DFT-r2SCAN predicts that Ga2STe2 (I41md) has a mean electron effective mass of 0.43 electron masses.
DFT-r2SCAN predicts that LiKSTe4 (I-4, #82) has a mean electron effective mass of 0.57 electron masses.
MS2 predicts that LiZrRhSi (F-43m) (remark: doubtful) has a mean electron effective mass of 0.86 electron masses.
vdW-DF-C09 predicts that Sc3In2GaN6 (P3m1) has a mean electron effective mass of 0.21 electron masses.
MVS predicts that PbHgS2 (Pmc21, #26) has a mean electron effective mass of 0.47 electron masses.
DFT-r2SCAN gives ordered GaSb0.2As0.8 (I-4, #82) a mean electron effective mass of 0.04 electron masses.
HISS+SOC predicts that ordered CaHf0.5Zr0.5O3 (C2/m, #12) has a mean electron effective mass of 0.72 electron masses.
r²SCAN+rVV10 gives ordered W0.5Mo0.5O2 (R3m, #160) a mean electron effective mass of 0.63 electron masses.
DFT-PBEsol gives CsMgSb (P4/nmm, #129) a mean electron effective mass of 0.28 electron masses.
r²SCAN+D3(BJ) gives Hf2SSe3 (C2/m) (remark: doubtful) a mean electron effective mass of 0.50 electron masses.
r²SCAN+D3(BJ) predicts that Lu2In2Se5S (Cm) has a mean electron effective mass of 0.18 electron masses.
LAK predicts that ScAuO2 (P63/mmc, #194) has a mean electron effective mass of 0.65 electron masses.